Relaxed structures from a DFT study of interstitial C near the interface of SiO2 on 4H-SiC(1-100)

They can include metastable forms and reference structures, such as a clean host or a free molecule. Learned potentials proposed many of the starting structures, and made any amorphous part.

A periodic cell (C161H8O138Si224, charge -2), relaxed in HSE06:
531
Lattice="12.3112 10.0772 0 -12.3112 10.0772 0 -0.1149 0.7693 25.09" pbc="T T T"
Si -4.687 5.208 0.194
Si 4.522 5.281 0.19
C -4.609 7.087 0.2
C 7.772 7.075 0.194
C -7.698 7.195 0.151
C 1.477 7.181 0.24
C 4.604 7.192 0.162
H -9.284 10.02 0.188
H 3.027 10.03 0.191
Si -4.684 15.244 0.201
Si 4.535 15.369 0.189
Si 1.462 5.293 0.322
Si 1.473 15.37 0.332
C 1.458 17.253 0.283
Si -1.593 5.149 0.368
C -1.582 7.031 0.356
Si -1.567 15.218 0.384
C -1.571 17.11 0.399
Si 3.014 2.787 1.132
Si -9.25 7.765 1.116
Si -6.136 7.773 1.065
Si -3.152 7.775 1.123
Si 3.044 7.761 1.131
Si 6.164 7.772 1.054
Si -6.226 12.77 1.149
Si 3.021 12.867 1.137
C -3.165 14.612 1.148
C 6.064 14.643 1.063
C -6.24 14.662 1.065
Si -3.15 2.716 1.248
Si -0.039 2.655 1.177
C -0.024 4.537 1.185
C -3.172 4.55 1.164
C 3.024 4.681 1.193
Si -0.057 7.754 1.183
Si 9.208 7.76 1.211
C -9.282 9.636 1.216
C -0.086 9.635 1.209
C 3.033 9.627 1.212
C -6.162 9.672 1.159
C -3.131 9.669 1.187
C 6.153 9.652 1.183
C 9.171 9.654 1.212
Si -0.024 12.72 1.176
Si -3.128 12.758 1.229
Si 6.08 12.779 1.153
C -0.015 14.606 1.196
C 3.029 14.757 1.199
Si -0.041 17.835 1.221
C -0.102 19.718 1.226
C 1.513 2.09 2.039
Si -7.725 10.284 2.02
Si 4.579 10.28 2.037
C -7.776 12.188 2.017
C 1.523 12.162 2.045
C 4.538 12.173 2.022
C -1.589 2.085 2.091
Si -10.823 10.273 2.05
Si -4.659 10.263 2.082
Si -1.608 10.26 2.098
Si 1.487 10.269 2.05
Si 7.647 10.272 2.111
Si 10.704 10.27 2.121
C -4.688 12.167 2.072
C -1.573 12.156 2.091
C 7.615 12.163 2.087
Si -6.207 5.225 2.867
Si -3.139 5.23 2.918
Si 6.106 5.218 2.88
C -6.181 7.12 2.871
C -3.103 7.118 2.923
C -0.029 7.102 2.949
C 3.048 7.139 2.924
C 6.147 7.118 2.858
Si -3.136 15.285 2.925
C 3.049 17.22 2.924
Si -0.039 5.204 2.952
Si 3.037 5.252 2.953
Si -0.032 15.276 2.962
Si 3.043 15.334 2.954
C -3.109 17.183 2.961
C -0.035 17.177 2.975
Si -1.582 2.711 3.843
Si 1.503 2.708 3.818
C -4.675 4.6 3.81
C -1.591 4.595 3.828
C 1.504 4.598 3.848
C 4.579 4.604 3.811
Si -4.649 7.736 3.785
Si -1.58 7.731 3.821
Si 1.503 7.747 3.824
Si 7.658 7.736 3.818
Si -7.711 7.753 3.783
Si 4.598 7.753 3.783
C -10.821 9.637 3.833
C -7.724 9.645 3.81
C -4.652 9.626 3.846
C 1.493 9.634 3.831
C 4.587 9.639 3.818
Si -7.75 12.788 3.799
Si -4.667 12.781 3.826
Si -1.576 12.778 3.84
Si 1.507 12.784 3.822
Si 4.561 12.79 3.803
Si 7.64 12.793 3.836
C -4.674 14.672 3.811
C -1.589 14.667 3.828
C 4.58 14.677 3.813
Si 1.514 17.825 3.829
C -1.581 9.621 3.859
C 7.658 9.623 3.865
C 10.724 9.621 3.874
C 1.508 14.674 3.853
Si -1.571 17.809 3.851
Si -0.038 0.186 4.728
C -0.039 2.083 4.716
Si -9.269 10.263 4.697
Si -6.192 10.262 4.702
Si -3.117 10.257 4.726
Si -0.041 10.26 4.722
Si 3.038 10.262 4.703
Si 6.114 10.267 4.715
Si 9.193 10.263 4.744
C -9.278 12.16 4.704
C -6.208 12.159 4.692
C -3.12 12.157 4.72
C -0.036 12.159 4.717
C 3.036 12.156 4.708
C 6.102 12.159 4.699
C 9.189 12.159 4.726
Si -4.659 5.232 5.581
Si -1.581 5.229 5.595
Si 1.498 5.227 5.616
Si 4.582 5.228 5.583
C -7.72 7.127 5.579
C -4.645 7.123 5.583
C -1.571 7.118 5.607
C 1.506 7.121 5.611
C 4.593 7.124 5.575
C 7.662 7.118 5.597
Si -4.658 15.303 5.587
Si -1.58 15.302 5.6
Si 1.502 15.305 5.62
Si 4.584 15.307 5.581
C -1.573 17.192 5.623
C 1.508 17.199 5.617
Si -0.043 2.709 6.482
Si 3.034 2.706 6.469
C -3.113 4.597 6.484
C -0.049 4.598 6.5
C 3.046 4.597 6.497
Si -6.179 7.746 6.464
Si -3.11 7.744 6.482
Si -0.04 7.743 6.497
Si 3.052 7.742 6.481
Si 6.127 7.746 6.473
C -9.271 9.632 6.482
C -6.185 9.634 6.481
C -3.104 9.633 6.503
C -0.036 9.631 6.5
C 3.04 9.631 6.484
C 6.124 9.633 6.487
C 9.206 9.632 6.514
Si -6.194 12.78 6.454
Si -3.11 12.781 6.488
Si -0.042 12.784 6.483
Si 3.035 12.784 6.471
Si 6.117 12.785 6.459
Si 9.201 12.787 6.492
C -6.198 14.669 6.466
C -3.113 14.672 6.485
C -0.048 14.674 6.502
C 3.048 14.674 6.499
C 6.115 14.672 6.467
Si -3.11 17.821 6.495
Si -0.035 17.82 6.505
Si 3.056 17.82 6.484
C -0.037 19.708 6.504
C -7.73 12.155 7.324
C 4.581 12.156 7.328
C -1.568 2.089 7.398
C 1.489 2.08 7.358
Si -10.809 10.263 7.375
Si -7.727 10.259 7.35
Si -4.645 10.263 7.365
Si -1.567 10.265 7.391
Si 1.499 10.262 7.373
Si 4.582 10.261 7.354
Si 7.665 10.266 7.373
Si 10.746 10.267 7.399
C -4.655 12.157 7.35
C -1.568 12.165 7.396
C 1.489 12.157 7.359
C 7.656 12.158 7.354
C -6.169 7.119 8.241
C 6.14 7.117 8.244
Si -6.194 15.301 8.229
Si 6.119 15.304 8.229
Si -3.107 5.23 8.257
Si -0.055 5.226 8.278
Si 3.049 5.223 8.278
C -3.104 7.123 8.265
C -0.043 7.119 8.287
C 3.058 7.118 8.27
Si -3.106 15.305 8.26
Si -0.054 15.303 8.28
Si 3.05 15.301 8.28
C -3.105 17.198 8.272
C -0.041 17.196 8.292
C 3.059 17.195 8.274
Si 1.482 2.697 9.123
C -4.659 4.596 9.093
C 1.484 4.588 9.147
Si -7.69 7.732 9.139
Si -4.638 7.749 9.146
Si 1.508 7.743 9.148
Si 4.618 7.732 9.139
Si 7.671 7.749 9.15
C -7.719 9.616 9.12
C -4.632 9.634 9.14
C 4.592 9.616 9.12
C 7.678 9.634 9.145
Si -7.723 12.781 9.073
Si -4.652 12.784 9.113
Si 1.482 12.775 9.123
Si 4.588 12.783 9.075
Si 7.66 12.787 9.116
C -4.659 14.672 9.091
C 1.485 14.665 9.149
Si -1.563 2.714 9.182
C -1.587 4.606 9.209
C 4.604 4.594 9.163
Si -1.585 7.748 9.18
C -10.813 9.629 9.157
C -1.557 9.638 9.174
C 1.496 9.629 9.155
C 10.757 9.638 9.18
Si -1.563 12.79 9.18
C -1.587 14.682 9.21
C 4.606 14.672 9.166
Si -1.583 17.826 9.184
Si 1.511 17.82 9.152
C -9.264 12.123 9.906
C -6.205 12.147 9.948
C 3.048 12.124 9.906
Si -9.254 10.226 10.007
Si 3.056 10.227 10.003
Si -6.184 10.264 9.985
Si -3.097 10.273 10.041
Si 6.125 10.265 9.987
Si 9.216 10.274 10.043
C 6.106 12.147 9.95
C -3.119 12.156 10.013
C 9.193 12.156 10.014
C -0.017 2.097 10.107
Si -0.027 10.27 10.083
C -0.018 12.175 10.106
Si -0.021 20.347 10.089
Si -4.663 5.235 10.836
Si -4.664 15.311 10.834
Si 1.478 5.234 10.911
C -7.643 7.114 10.928
C -4.631 7.134 10.933
C 1.515 7.125 10.927
C 4.666 7.113 10.926
C 7.679 7.134 10.934
Si 1.48 15.312 10.913
C 1.518 17.203 10.93
Si 4.646 5.219 10.971
Si -1.596 5.256 11.012
C -1.604 7.15 10.99
Si -1.595 15.334 11.013
Si 4.648 15.298 10.973
C -1.601 17.228 10.992
Si -9.279 12.774 11.601
Si 3.034 12.777 11.6
C 3.031 4.586 11.731
Si -6.244 12.753 11.697
Si 6.068 12.754 11.699
C 3.033 14.665 11.733
C -3.191 4.563 11.773
Si 3.108 7.696 11.764
Si -6.133 7.807 11.831
Si -0.034 7.761 11.804
Si 6.176 7.806 11.828
C -9.236 9.568 11.792
C 3.074 9.568 11.785
C -6.171 9.68 11.751
C -3.089 9.697 11.833
C 6.138 9.679 11.753
C 9.224 9.697 11.834
Si -3.103 12.762 11.781
Si 9.21 12.762 11.782
C -6.104 14.626 11.842
C -3.192 14.641 11.772
C 6.209 14.626 11.845
Si -0.029 17.839 11.807
Si 3.112 17.773 11.769
Si -0.013 2.749 11.922
C -0.048 4.647 11.924
Si -3.14 7.821 11.872
C -0.019 9.625 11.883
Si -0.014 12.828 11.92
C -0.047 14.725 11.924
Si -3.138 17.898 11.868
C -0.011 19.703 11.892
Si -7.716 10.281 12.641
Si 4.591 10.281 12.637
C 1.616 12.127 12.648
C -7.796 12.171 12.573
C -4.708 12.2 12.621
C 4.515 12.169 12.572
C 7.604 12.199 12.621
C 1.617 2.049 12.654
C -1.578 2.086 12.708
Si -10.731 10.217 12.711
Si 1.571 10.22 12.686
Si -4.662 10.333 12.66
Si 7.649 10.334 12.659
C -1.578 12.165 12.707
Si -1.549 10.292 12.793
Si 10.766 10.291 12.793
O -3.612 4.941 13.125
O -3.615 15.02 13.124
O 3.28 6.924 13.216
O 3.28 17.001 13.221
O -0.079 7.099 13.303
O -0.074 17.178 13.305
Si 2.987 5.335 13.432
Si 2.99 15.412 13.438
O -5.92 7.516 13.459
O 6.39 7.515 13.458
O -3.343 7.574 13.504
Si -5.155 14.523 13.499
Si 7.16 14.522 13.506
O -3.339 17.648 13.499
Si 0.079 5.505 13.611
Si 0.083 15.585 13.611
H -1.647 2.479 13.732
H -1.648 12.557 13.73
O 2.129 2.538 13.927
O 2.129 12.6 13.928
O -4.996 12.913 13.858
O 7.318 12.91 13.859
H -7.67 9.836 14.047
H 4.631 9.833 14.043
Si -8.54 12.862 14.107
Si 3.769 12.857 14.107
O 1.564 5.251 14.177
O -10.539 9.724 14.247
O -4.7 9.736 14.176
O 1.741 9.713 14.215
O 7.612 9.734 14.176
O 1.566 15.321 14.178
O 4.006 4.41 14.301
Si -4.651 8.111 14.343
Si 7.663 8.109 14.332
O 4.006 14.479 14.302
O -1.482 9.839 14.368
O 10.838 9.831 14.366
O -5.66 5.117 14.84
O -0.912 5.09 14.811
O -5.668 15.202 14.832
O -0.911 15.182 14.814
O -8.086 12.168 15.462
O 4.225 12.163 15.464
O 2.803 7.74 15.745
Si 1.773 9.001 15.664
Si 1.812 19.078 15.702
O 2.822 17.806 15.78
O -4.643 7.848 15.935
O 7.678 7.843 15.925
Si -1.121 9.419 15.901
Si -1.092 19.489 15.893
O 0.246 8.534 15.954
O 0.273 18.614 15.959
O -1.252 3.09 16.445
Si -0.944 4.677 16.378
O -7.196 6.411 16.432
O 5.109 6.421 16.436
O -1.244 13.168 16.422
Si -0.939 14.755 16.375
Si -6.176 15.244 16.361
Si 6.144 15.246 16.374
O -2.35 8.687 16.609
O -2.317 18.736 16.597
O 2.307 10.094 16.745
Si 4.018 7.534 16.815
O -9.981 10.076 16.81
O -0.781 10.698 16.805
O 11.529 10.696 16.798
Si -8.264 7.536 16.857
Si -8.078 12.911 16.901
Si 4.235 12.921 16.896
O -6.8 13.873 16.938
O 5.522 13.863 16.941
O -7.625 9.045 17.023
O 2.986 3.847 17.072
O 0.49 4.92 17.129
O -2.142 5.434 17.121
O 4.654 9.036 17.051
O 2.987 13.929 17.062
O 0.486 14.995 17.141
O -2.147 15.506 17.116
O -4.831 5.253 17.22
Si 8.546 8.346 17.242
O -4.844 15.343 17.215
Si -3.797 8.359 17.271
Si -0.581 2.033 17.47
Si -0.579 12.12 17.461
O 0.969 2.418 17.701
Si -8.633 10.131 17.744
Si 3.626 10.152 17.698
O 0.978 12.491 17.681
Si 1.572 3.916 17.828
Si 1.577 13.99 17.828
O 4.213 11.649 17.902
O -8.077 11.653 17.907
Si -3.486 5.521 18.025
O -4.507 9.621 18.029
O 7.845 9.628 17.992
Si -3.49 15.592 18.013
O 3.32 7.115 18.215
O -3.603 7.126 18.335
O -3.612 17.203 18.328
O 3.383 17.217 18.267
O -1.236 2.15 18.929
O -1.23 12.287 18.916
O -3.419 4.348 19.153
O -8.916 9.596 19.232
O 3.254 9.6 19.174
O -3.435 14.443 19.159
O 1.868 4.324 19.358
O 1.886 14.368 19.36
Si 8.108 10.189 19.53
Si -8.656 8.019 19.637
Si 3.427 8.027 19.553
O -2.644 9.835 19.616
O 9.678 9.759 19.64
Si -4.249 10.18 19.583
O 7.96 11.838 19.802
O -4.38 11.869 19.804
O -7.107 7.774 19.961
O 4.92 7.802 20.108
O -0.423 8.248 20.202
Si -3.73 13.316 20.332
Si 8.586 13.328 20.343
O -0.405 18.318 20.328
Si -0.99 2.189 20.532
O 2.22 7.606 20.504
O 7.106 9.307 20.511
Si -0.984 12.282 20.52
O 2.338 17.72 20.528
O -5.176 9.352 20.615
Si -1.511 9.39 20.678
Si -1.51 19.45 20.745
Si 1.25 4.37 20.852
Si 1.277 14.449 20.857
O 0.232 3.128 20.994
O 0.462 5.784 20.994
Si 0.703 7.388 21.017
O -0.686 10.765 20.997
O 0.22 13.237 21.003
O 0.543 15.889 20.99
Si 0.835 17.489 21.048
O -2.36 2.81 21.099
Si 6.17 8.079 21.089
O 11.59 10.759 21.055
O -2.362 12.895 21.093
O 6.969 6.679 21.28
O -5.436 6.607 21.391
Si -6.118 8.12 21.365
O 7.798 14.218 21.456
O -4.498 14.257 21.452
O 2.457 4.174 21.946
O -2.385 8.848 21.876
O 9.821 8.91 21.938
O 2.469 14.223 21.96
O -7.589 8.363 22.116
Si -4.461 5.62 22.208
O -2.983 6.342 22.244
Si -4.48 15.713 22.188
O -3.04 16.482 22.379
O 0.651 7.928 22.525
O 5.489 8.363 22.523
O 0.751 17.974 22.575
Si -2.88 7.832 23.019
O -5.541 8.511 23.094
O 2.934 8.968 23.137
Si -2.871 17.95 23.081
O -9.443 9.246 23.429
Si 2.738 4.518 23.502
Si 2.751 14.59 23.512
Si 1.395 8.793 23.646
Si 4.469 8.928 23.621
Si -7.842 8.963 23.576
O -11.695 10.288 23.689
O 0.774 10.308 23.709
O -7.308 10.518 23.696
O -4.985 15.54 23.73
Si 1.367 18.912 23.716
O -4.905 5.366 23.768
O 4.087 5.425 23.772
O 4.949 10.492 23.76
O -4.674 11.091 23.849
O 4.096 15.487 23.782
O 1.451 5.426 23.913
O 8.057 8.235 23.913
C -4.405 8.261 23.865
O -1.806 10.934 23.892
O 10.427 10.947 23.924
O 7.612 10.969 23.893
O 1.457 15.49 23.928
O -1.59 8.024 24.038
H -1.667 5.455 24.063
H -1.628 15.575 24.064
O -1.615 18.173 24.084
Si -6.144 11.213 24.544
Si -0.402 1.041 24.601
O 2.839 3.274 24.576
Si -0.337 11.109 24.579
Si -3.244 11.249 24.594
Si 6.142 11.198 24.584
Si 9.022 11.292 24.642
O 2.851 13.339 24.585
O -0.143 2.654 24.794
O -0.095 12.726 24.791
O -6.388 12.824 24.764
O 5.928 12.798 24.773
O -3.186 12.888 24.831
O 9.042 12.906 24.848
